Computed values

B4Ga2N3P3 [Amm2] | PBE+D3(BJ) | hole effective mass (harmonic mean over directions) 0.640 mₑ
clinopyroxene MgGeO3 [C2/c], at 6 GPa | PBEsol+D3(BJ) | hole effective mass (harmonic mean over directions) 1.832 mₑ
Al2LaLuO6 [I-42m], at 3 GPa | GGA-PBE | hole effective mass (harmonic mean over directions) 1.094 mₑ
I2Mn [C2/m], +2.4% uniaxial strain along [010] | rev-vdW-DF2 (remark: doubtful) | hole effective mass (harmonic mean over directions) 0.694 mₑ
GaIn3N6Sc2 [Cm], -3% biaxial strain in the (100) plane | GGA-PBE (remark: doubtful) | hole effective mass (harmonic mean over directions) 0.482 mₑ
K3NbO8 [I-42m] | GGA-PBEsol (remark: doubtful) | hole effective mass (harmonic mean over directions) 3.592 mₑ
ordered AlAs0.5Sb0.5 [P-4m2] | revPBE | hole effective mass (harmonic mean over directions) 0.177 mₑ
CdGeO6Zn4 [Cm] | GGA-PBE | hole effective mass (harmonic mean over directions) 2.388 mₑ